## SnRb2O2 (P212121)
r2SCAN shifted to the HSE06 gap results
refractive index at long wavelengths: 1.90
electronic permittivity: 3.62
refractive index at 589 nm: 2.01
birefringence at long wavelengths: 0.055
birefringence at 589 nm: 0.096
Abbe number: 9.4

## Ba2Pd2Cu (Immm)
DFT (r2SCAN) results
interband ε2 (3 eV): 11
interband ε2 (5 eV): 5.0

## Tl2BaTcBr8 (P2/m)
r2SCAN+rVV10 results
electron mass (at 4° from [101]): 3.3 m_e
electron mass (at 13° from [10−1]): 18 m_e

## Pd5CaSrGe2 (P4/mmm)
DFT (r2SCAN) results
plasma frequency: 4.30 eV
rms Fermi velocity: 5.36 ×10⁵ m/s
resistivity times mean free path: 15.7 ×10⁻¹⁶ Ω m²
lowest plasma frequency: 4.29 eV
highest plasma frequency: 4.32 eV
resistivity times mean free path along best axis: 15.1 ×10⁻¹⁶ Ω m²